Simulation summary

Calculations on a free-standing (110) nanofilm (thickness 1.25 nm) of OsSi (space group Pm-3m) (number of atomic layers: 6, T: 300 K, transport axis: [1-10]) with DFT-r2SCAN (remark: not checked against measurements) yield a Sharvin conductance per unit width of 8.12 G₀/nm, a ballistic conductance per unit area of 0.504 ×10¹⁵ S/m², a ballistic conductance per area normalized to the bulk value of 1.10 and a σ/σ_bulk (same constant τ) of 0.580.
With PBEsol + non-self-consistent spin-orbit coupling on rescaled r2SCAN geometries, we obtain for a free-standing (110) nanofilm (thickness 0.29 nm) of Ta2Si (space group I4/mcm) (3 atomic planes, Ta termination top and bottom, bulk-truncated d12(Ta–Si) = 0.75 Å, 300 K, I ∥ [1-1-1]) (remark: not checked against measurements; the relaxation wasn't fully converged; functionals differ widely on its moments) a G_ball/W (ΔEF = -0.2 eV) of 4.67 G₀/nm, a G_ball/W (ΔEF = -0.1 eV) of 4.67 G₀/nm, a G_ball/W (ΔEF = +0.1 eV) of 3.14 G₀/nm and a G_ball/W (ΔEF = +0.2 eV) of 2.35 G₀/nm.
With PBEsol + non-self-consistent spin-orbit coupling on rescaled r2SCAN geometries, we obtain for a free-standing (0001) nanofilm (thickness 2.23 nm) of Re (space group P63/mmc) (number of atomic layers: 10, T: 300 K, transport axis: [1-100]) (remark: not checked against measurements) a G_ball/W (ΔEF = -0.2 eV) of 33.3 G₀/nm, a G_ball/W (ΔEF = -0.1 eV) of 31.8 G₀/nm, a G_ball/W (ΔEF = +0.1 eV) of 26.8 G₀/nm and a G_ball/W (ΔEF = +0.2 eV) of 26.0 G₀/nm.
Calculations on a free-standing (101) nanofilm (thickness 1.19 nm) of MoSi2 (space group I4/mmm) (12-atomic-layer slab, both surfaces Si-terminated, unrelaxed spacing of 0.99 Å to the subsurface Mo layer, ordered O adlayer (7.4 atoms/nm²) on the top surface, T = 300 K, transport along [1-1-1]) with PBEsol on rescaled r2SCAN geometries (remark: not checked against measurements) yield a Sharvin conductance per unit width of 5.59 G₀/nm, a ballistic conductance per unit area of 0.366 ×10¹⁵ S/m², a ballistic conductance per area normalized to the bulk value of 2.35, a σ/σ_bulk (same constant τ) of 0.905 and a ballistic conductance relative to the clean film along the same crystal direction of 0.883.
Calculations on a free-standing (110) nanofilm (thickness 0.22 nm) of Os2Al3 (space group I4/mmm) (1-atomic-layer slab, [1-10] transport direction, 300 K) with DFT-r2SCAN (remark: not checked against measurements; magnetic here, unlike the bulk, perhaps spuriously) yield a G_ball/W (ΔEF = -0.2 eV) of 3.28 G₀/nm, a G_ball/W (ΔEF = -0.1 eV) of 3.39 G₀/nm, a G_ball/W (ΔEF = +0.1 eV) of 3.08 G₀/nm and a G_ball/W (ΔEF = +0.2 eV) of 2.77 G₀/nm.
With PBEsol on rescaled r2SCAN geometries, we obtain for a free-standing (100) nanofilm (thickness 1.22 nm) of PtAl (space group P213) (10 atomic planes, top and bottom Al/Pt-terminated and truncated 0.92 Å above the next Al/Pt plane, ordered H adatoms on the top face at a coverage of 4.2 nm⁻², 300 K, in-plane transport along the better-conducting <100> axis) (remark: not checked against measurements) a Sharvin conductance per unit width of 4.88 G₀/nm, a ballistic conductance per unit area of 0.311 ×10¹⁵ S/m², a ballistic conductance per area normalized to the bulk value of 1.49, a σ/σ_bulk (same constant τ) of 1.41 and a ballistic conductance relative to the clean film along the same crystal direction of 0.975.
With DFT-r2SCAN, we obtain for a free-standing (111) nanofilm (thickness 0.49 nm) of Nb3Al (space group Pm-3n) (7 atomic layers, Al-terminated on both sides, T = 300 K, transport along [1-21]) (remark: not checked against measurements) a Sharvin conductance per unit width of 2.71 G₀/nm, a ballistic conductance per unit area of 0.431 ×10¹⁵ S/m², a ballistic conductance per area normalized to the bulk value of 0.425 and a σ/σ_bulk (same constant τ) of 0.390.
With DFT-r2SCAN, we obtain for a free-standing 0.71 nm thick (110) film of Al3Zr (space group I4/mmm) (D023 structure, 5 atomic layers, both faces Al-terminated, 300 K, current along [1-1-1]) (remark: not checked against measurements) a G_ball/W (ΔEF = -0.2 eV) of 4.85 G₀/nm, a G_ball/W (ΔEF = -0.1 eV) of 4.75 G₀/nm, a G_ball/W (ΔEF = +0.1 eV) of 3.93 G₀/nm and a G_ball/W (ΔEF = +0.2 eV) of 3.26 G₀/nm.
Calculations on a free-standing (111) nanofilm (thickness 0.69 nm) of Al (space group Fm-3m) (number of atomic layers: 3, T: 300 K, transport axis: [1-21]) with PBEsol on rescaled r2SCAN geometries (remark: not checked against measurements) yield a G_ball/W (ΔEF = -0.1 eV) of 11.6 G₀/nm.
Calculations on a free-standing (10-11) nanofilm (thickness 0.74 nm) of VSi2 (space group P6222) (16 atomic layers, symmetric Si termination, as-cut d12 = 0.60 Å to the subsurface Si layer, T = 300 K, I ∥ [1-210]) with RPBE on rescaled r2SCAN geometries (remark: not checked against measurements; functionals differ widely on its moments) yield a Sharvin conductance per unit width of 2.71 G₀/nm, a ballistic conductance per unit area of 0.280 ×10¹⁵ S/m², a ballistic conductance per area normalized to the bulk value of 0.672, a σ/σ_bulk (same constant τ) of 0.379 and a majority-spin ballistic conductance fraction G_maj/(G_maj + G_min) of 44 %.
Calculations on a free-standing 2.97 nm thick (110) film of AuAl2 (space group Fm-3m) (14 atomic layers, 300 K, current along [1-10]) with DFT-r2SCAN (remark: not checked against measurements) yield a Sharvin conductance per unit width of 25.1 G₀/nm, a ballistic conductance per unit area of 0.655 ×10¹⁵ S/m², a ballistic conductance per area normalized to the bulk value of 0.919 and a σ/σ_bulk (same constant τ) of 0.799.
With RPBE on rescaled r2SCAN geometries, we obtain for a free-standing (100) nanofilm (thickness 1.95 nm) of TiSi (space group Pnma) (24 atomic planes, Ti termination top and bottom, bulk-truncated d12(Ti–Si) = 0.86 Å, 300 K, I ∥ [010]) (remark: not checked against measurements; very sensitive to the Fermi level) a Sharvin conductance per unit width of 4.92 G₀/nm, a ballistic conductance per unit area of 0.193 ×10¹⁵ S/m², a ballistic conductance per area normalized to the bulk value of 0.765 and a σ/σ_bulk (same constant τ) of 0.431.